CoMnCrO4 in P4_122, No. 91 was studied in r²SCAN+U, where its shear modulus equals 70.5 GPa, its Young's modulus equals 187 GPa, its Poisson ratio equals 0.33, its density equals 5.16 g/cm³, its hydrostatic bulk modulus equals 183 GPa and its universal anisotropy index equals 0.70.

Within r²SCAN+U, LaTi(PO4)2 in C2, No. 5 is found to have an electrons per atom (filled shells, P 3p) of 1.0, a band centre from the valence band top (filled shells, P 3p) of -7.25 eV, an electrons per atom (filled shells, O 2p) of 5.0 and a band centre from the valence band top (filled shells, O 2p) of -4.93 eV.

Within DFT (r2SCAN), La2Pt4AlSi3 in P-4m2 is found to have a mean Bader basin volume (La) of 20.1 Å³, a mean Bader basin volume (Pt) of 24.7 Å³, a mean Bader basin volume (Al) of 6.8 Å³ and a mean Bader basin volume (Si) of 13.1 Å³.

RbNp(SO4)2 in P2_1/c, No. 14 was studied in DFT (r2SCAN), where its elastic constant (C11) equals 43.6 GPa, its elastic constant (C12) equals 26.4 GPa, its elastic constant (C13) equals 25.8 GPa, its elastic constant (C22) equals 60.8 GPa, its elastic constant (C23) equals 18.8 GPa and its elastic constant (C33) equals 56.6 GPa.

LaCeMn2Sb2O2 in P4mm was studied in DFT (r2SCAN), where its sizes of spin moments (with spin-orbit coupling, Ce) equals 0.91 μB, its sizes of spin moments (with spin-orbit coupling, Mn) equals 4.06 μB and its net spin moment (with spin-orbit coupling) equals 0.99 μB per formula unit.

Within r²SCAN+U, Mn5Cr4O12 in P-1 is found to have an effective density of valence states at 300 K of 1.1e+20 per cm³, a distance to the next valence band of its spin of 0.12 eV and a distance to the valence top of the other spin of 0.59 eV.

Within DFT (r2SCAN), Ti2WGe2 in P4/mbm, No. 127 is found to have a calculated band gap of 0.00 eV.

KPbBiBr6 in P-31c was studied in r²SCAN shifted to the HSE06 gap with spin–orbit coupling, where its refractive index at 589 nm (across c) equals 2.26 and its refractive index at 589 nm (along c) equals 2.21.

Within DFT (r2SCAN), orthorhombic ZnSiN2 in Pna21 is found to have a bulk modulus of 214 GPa.

Within DFT (r2SCAN), Ag2TcF6 in P4_2/mnm, No. 136 is found to have an electrons per atom (filled shells, Ag 4d) of 9.9, a band centre from the valence band top (filled shells, Ag 4d) of -1.04 eV, an electrons per atom (filled shells, Tc 4d) of 4.5, a band centre from the valence band top (filled shells, Tc 4d) of -3.50 eV, an electrons per atom (filled shells, F 2p) of 5.6 and a band centre from the valence band top (filled shells, F 2p) of -4.61 eV.

Within DFT (r2SCAN), B11 TiAg in P4/nmm is found to have a resistivity times mean free path along worst axis of 21.0 ×10⁻¹⁶ Ω m².

Y3Au2Zn4 in C2/m was studied in DFT (r2SCAN), where its elastic constant (C46) equals -5.5 GPa.

Within DFT (r2SCAN), Pt7Cu2 in P-31m, No. 162 is found to have a permittivity at 633 nm (ε1) of -19 and a permittivity at 633 nm (ε2) of 20.

Within r²SCAN+rVV10 shifted to the HSE06 gap, chalcopyrite ZnGeSb2 in I-42d, No. 122 is found to have a refractive index at long wavelengths of 4.01, an electronic permittivity of 16.1, a refractive index at 589 nm of 4.00, a birefringence at long wavelengths of 0.046, a birefringence at 589 nm of 0.607 and an onset of direct absorption at 1 per μm of 0.72 eV.

Within DFT (r2SCAN), Sc2FeRh5B2 in P4/mbm, No. 127 is found to have a shear modulus of 103 GPa, a Young's modulus of 266 GPa, a Poisson ratio of 0.29, a density of 8.65 g/cm³, a hydrostatic bulk modulus of 213 GPa and a universal anisotropy index of 0.06.

Within DFT (r2SCAN), BaNi2Bi2 in I4/mmm, No. 139 is found to have a states at Fermi level with spin-orbit coupling of 0.58 per eV per atom.

Within DFT (r2SCAN), SrIrGa2 in Cmcm is found to have an elastic constant (C11) of 141 GPa, an elastic constant (C12) of 27.5 GPa, an elastic constant (C13) of 81.3 GPa, an elastic constant (C22) of 90.3 GPa, an elastic constant (C23) of 36.1 GPa and an elastic constant (C33) of 108 GPa.

Within DFT (r2SCAN), MnPd5Au2 in Pbam, No. 55 is found to have a states at Fermi level with spin-orbit coupling of 0.56 per eV per atom.

La3Mg3AuTl2 in P-62m, No. 189 was studied in DFT (r2SCAN), where its nearest neighbours (Mg–Au) equals 2.96 Å, its nearest neighbours (Mg–Tl) equals 3.08 Å and its nearest neighbours (La–Au) equals 3.18 Å.

Fe2HfSb in Fm-3m, No. 225 was studied in DFT (r2SCAN), where its largest spin moment within a sphere equals 1.70 μB.

Tl3NpSe4 in C2/c, No. 15 was studied in r²SCAN+rVV10, where its sizes of spin moments (with spin-orbit coupling, Np) equals 2.91 μB and its net spin moment (with spin-orbit coupling) equals 2.88 μB per formula unit.

MnCoIrAl in F-43m, No. 216 was studied in DFT (r2SCAN), where its volume equals 13.0 Å³ per atom.

TiSnF6 in C2/m, No. 12 was studied in DFT (r2SCAN), where its density equals 3.33 g/cm³.

Hf2Co12P7 in P-6, No. 174 was studied in DFT (r2SCAN), where its net spin moment (with spin-orbit coupling) equals 7.24 μB per formula unit.